Computed values

Q: What does optB88-vdW give for InGaSe₃ in P2₁/m, monoclinic?
A: The hole mass (harmonic mean over directions) is 0.590 m_e.

Task: estimate the OFR2 result for Ta₄GeP₃ in C2, monoclinic.
Answer: volume 16.1 Å³/atom

Task: estimate the MACE-MPA-0 (machine-learned potential) result for PdIn in Pm3̄m, cubic (+1.5% uniaxial strain along [111]).
Answer: volume 17.9 Å³/atom

Q: What does hybrid DFT (HSE06) give for YInAl₂N₄ in I4̄, tetragonal?
A: The elastic constant C33 is 174.6 GPa, the elastic constant C44 is 109.4 GPa, the Poisson's ratio (Hill average) is 0.325, the longitudinal speed of sound in a polycrystal is 7.111 km/s, the transverse speed of sound in a polycrystal is 3.623 km/s and the elastic Debye temperature is 511.9 K.